Calculated properties

* Pd/Rh(100) (T = 650 K, F = 30 ML/s): DFT-PBE on-terrace diffusion activation energy E_a 0.725 eV
* palladium homoepitaxy on the (100) surface with +2% lattice strain, a growth temperature of 540 K and a growth rate of 100 ML/s: DFT-PBE on-terrace diffusion activation energy E_a 0.750 eV, step-down diffusion barrier 0.844 eV
* rhodium deposited at 0.05 monolayers per second on the (100) face of rhodium at 520 K: DFT-PBE on-terrace diffusion activation energy E_a 0.912 eV, step-down diffusion barrier 1.21 eV
* copper homoepitaxy on the (100) surface with +2% lattice strain, a growth temperature of 330 K and a growth rate of 0.001 ML/s: VASP (PBE) on-terrace diffusion activation energy E_a 0.575 eV, step-down diffusion barrier 0.671 eV, log10 of the island density in cm⁻² 12.02, fraction of the seed layer still exposed at 1 ML 21.3 %, atoms exchanged into the seed 0.0 %
* Au/Pd(100) grown at −2% strain, 273 K and 0.0014 ML s⁻¹: VASP (PBE) on-terrace diffusion activation energy E_a 0.552 eV, step-down diffusion barrier 0.488 eV, log10 of the island density in cm⁻² 12.49, fraction of the seed layer still exposed at 1 ML 3.66 %, atoms exchanged into the seed 0.0 %
* silver homoepitaxy on the (100) surface with +2% lattice strain, a growth temperature of 285 K and a growth rate of 0.5 ML/s: VASP (PBE) on-terrace diffusion activation energy E_a 0.470 eV, step-down diffusion barrier 0.600 eV, log10 of the island density in cm⁻² 12.64, fraction of the seed layer still exposed at 1 ML 30.5 %, atoms exchanged into the seed 0.0 %
* aluminum homoepitaxy on the (100) surface with −2% lattice strain, a growth temperature of 385 K and a growth rate of 100 ML/s: DFT-PBE on-terrace diffusion activation energy E_a 0.508 eV, step-down diffusion barrier 0.563 eV
* Cu/Rh(100) (T = 440 K, F = 0.5 ML/s): VASP (PBE) on-terrace diffusion activation energy E_a 0.561 eV, step-down diffusion barrier 0.402 eV, log10 of the island density in cm⁻² 12.16, fraction of the seed layer still exposed at 1 ML 7.97 %, atoms exchanged into the seed 0.0 %
* Cu/Pd(100) grown at −2% strain, 430 K and 0.2 ML s⁻¹: VASP (PBE) on-terrace diffusion activation energy E_a 0.631 eV, step-down diffusion barrier 0.490 eV, log10 of the island density in cm⁻² 12.28, fraction of the seed layer still exposed at 1 ML 0.719 %, atoms exchanged into the seed 0.1 %